DFT results

[r²SCAN+rVV10] GeH4 on the bare (110) surface of rutile TiO2, coverage 0.87 per nm², intact (remark: at best metastable, as a reacted form is lower in r2SCAN+rVV10): net Bader charge on the adsorbate = 0.06 e, vacuum level shift on adsorption = -0.44 eV
[rev-vdW-DF2] Al(CH2CHCH2)I on Al-terminated Ni2Al3(10-11) (remark: some starts fell apart, so it may be short-lived): net Bader charge on the adsorbate = -1.63 e, work function change on adsorption (one adsorbate per 1.21 nm²) = 0.32 eV, highest harmonic wavenumber of the adsorbate = 3015 cm-1
[rev-vdW-DF2] Ru(cod)(CO)3 adsorbed on Ru(0001) precovered with 7.5 CO per nm², 1.59 nm² cell, cod: 1,5-cyclooctadiene (remark: a ligand is bound by another atom than usual): net Bader charge on the adsorbate = -0.59 e, work function change on adsorption = -0.87 eV, highest harmonic wavenumber of the adsorbate = 3065 cm-1
[rev-vdW-DF2] CH2CHCCH2(ads) on O-precovered Mo(110) with an O areal density of 8.0 × 10^14 cm⁻², 1.12 nm² cell (remark: the layer rearranges into a higher form than its reference, and a lower one may exist): net Bader charge on the adsorbate = -1.05 e, work function change on adsorption = -0.29 eV, highest harmonic wavenumber of the adsorbate = 3066 cm-1
[r²SCAN+rVV10] ClF3 adsorbed on α-cristobalite SiO2(101) with 4.9 F per nm², coverage 0.61 per nm², intact: net Bader charge on the adsorbate = -0.03 e, vacuum level shift on adsorption = 0.06 eV
[r²SCAN+rVV10] atomic N adsorbed on Si(111), with one F on each top Si atom, coverage 0.87 per nm² (remark: an idealized termination; some Bader basins are ill defined): net Bader charge on the adsorbate = -2.40 e
[rev-vdW-DF2] Mo(N(CH3)2)2 adsorbed on Mo/Si-terminated tetragonal MoSi2(110): net Bader charge on the adsorbate = -0.58 e, work function change on adsorption (one adsorbate per 1.25 nm²) = -0.87 eV, highest harmonic wavenumber of the adsorbate = 2989 cm-1
[r²SCAN+rVV10] AlMe2(OiPr) adsorbed on fluorinated bixbyite Y2O3(111), with 3.1 bridging F per nm², coverage 0.52 per nm², intact: net Bader charge on the adsorbate = 0.02 e, vacuum level shift on adsorption = 0.08 eV
[r²SCAN+rVV10] Hf(NMe2)4 adsorbed on GaN(0001), with three Cl for every four top Ga atoms, coverage 0.95 per nm², intact (remark: the gap nearly closes, so it's sensitive to the cell and method; the slab has an unscreened polarization field): net Bader charge on the adsorbate = 0.13 e, vacuum level shift on adsorption = -0.49 eV
[rev-vdW-DF2] SiH3CH3 adsorbed on Ni-terminated δ-Ni2Si(100) (axes b < a < c) precovered with 7.6 CH3 per nm², 1.05 nm² cell: net Bader charge on the adsorbate = 0.00 e, work function change on adsorption = -0.01 eV, highest harmonic wavenumber of the adsorbate = 3026 cm-1
[rev-vdW-DF2] atomic N adsorbed on Si-terminated NbSi2(10-12) precovered with 3.9 Si per nm², 1.53 nm² cell (remark: the surface itself rearranges; the search may have missed a lower arrangement of the layer): net Bader charge on the adsorbate = -2.11 e, work function change on adsorption = 0.01 eV, highest harmonic wavenumber of the adsorbate = 856 cm-1
[rev-vdW-DF2] CH3CH2O(ads) on PF3-precovered Rh(111) with a PF3 areal density of 3.0 × 10^14 cm⁻², 1.01 nm² cell: net Bader charge on the adsorbate = -0.36 e, work function change on adsorption = -0.48 eV, highest harmonic wavenumber of the adsorbate = 3020 cm-1
[rev-vdW-DF2] SiH3Cl adsorbed on Ru/Si-terminated CsCl-type RuSi(110) precovered with 3.1 PF3 per nm², 0.97 nm² cell (remark: it may split as it lands): net Bader charge on the adsorbate = 0.07 e, work function change on adsorption = -0.02 eV, highest harmonic wavenumber of the adsorbate = 2176 cm-1
[rev-vdW-DF2] CH3NCH2* on Si-terminated Mo3Si(110) precovered with 17.7 Si*/nm², 1.35 nm² cell (remark: the search may have missed a lower arrangement of the layer): net Bader charge on the adsorbate = -1.33 e, work function change on adsorption = -0.34 eV, highest harmonic wavenumber of the adsorbate = 3001 cm-1
[rev-vdW-DF2] Ta(NH3)Cp(CO)3 adsorbed on N-terminated ε-TaN(10-11) (remark: some starts fell apart, so it may be short-lived): net Bader charge on the adsorbate = -2.32 e, work function change on adsorption (one adsorbate per 1.96 nm²) = -0.74 eV, highest harmonic wavenumber of the adsorbate = 3454 cm-1
[r²SCAN+rVV10] CHF3 adsorbed on hydroxylated monoclinic HfO2(001), with 7.6 bridging OH per nm², coverage 0.95 per nm², intact: net Bader charge on the adsorbate = -0.01 e, vacuum level shift on adsorption = -0.09 eV